DFT results

In7Mg5Sr (space group Imm2) by r²SCAN => mean Sr Bader volume 21.8 Å3, mean Mg Bader volume 8.4 Å3, mean In Bader volume 37.1 Å3
Cs2H6KRb3 (space group C2/m) by r²SCAN+rVV10 => heat of formation -0.28 eV per atom
AsBaBiCa2 (space group P4mm) by r²SCAN+rVV10 shifted to the HSE06 gap => real part of the refractive index at 589 nm with the electric field perpendicular to c 3.56, index of refraction along c at a wavelength of 589 nm 3.47
FrOTl (space group C2/m) by r²SCAN+rVV10 => mean Fr Bader volume 38.9 Å3, mean Tl Bader volume 32.3 Å3, mean O Bader volume 15.0 Å3
Lu4MnS7 (space group Cm) by r²SCAN => average electron effective mass 0.56 mₑ
TiPd4Zn3 (space group I4/mmm) by r²SCAN => unscreened Drude ħω_p 2.74 eV, minimum principal-axis bare plasma energy ħω_p,min 2.20 eV, position of the lowest plasmon resonance 11.73 eV, fraction of incident sunlight absorbed by an opaque specimen 40 %, daylight transmittance of a 10 nm film 13 %, width of the energy range where the principal components of Re ε differ in sign 0.00 eV
AsBaKS4 (space group P21/m) by r²SCAN => r2SCAN band gap before spin-orbit correction 2.17 eV
Ag3AmSe3 (space group R-3) by r²SCAN => magnitude of m_s(Am) with SOC 5.90 Bohr magnetons, net spin moment μ_S from a spin-orbit calculation 5.86 μB per formula unit
Ni3VSe2S2 (space group Cmm2) by r²SCAN => mean Bader effective charge Q_B of Ni 0.43 e, mean Bader effective charge Q_B of V 1.35 e, mean Bader effective charge Q_B of Se -0.57 e, mean Bader effective charge Q_B of S -0.75 e
SmRhO3 (space group Pnma) by r²SCAN => effective mass of electrons along the crystallographic a axis 1.7 mₑ, electron effective mass along c 1.8 mₑ
Al3Ba2Ga5 (space group P-4m2) by r²SCAN => real dielectric function ε_1(633 nm) 3.2, Im(ε) at 633 nm 29
ClHgPo (space group C2/m) by HSE06 => calculated minimum direct energy gap 0.87 eV, calculated fundamental gap including spin–orbit effects 0.55 eV, calculated direct band gap with SOC 0.75 eV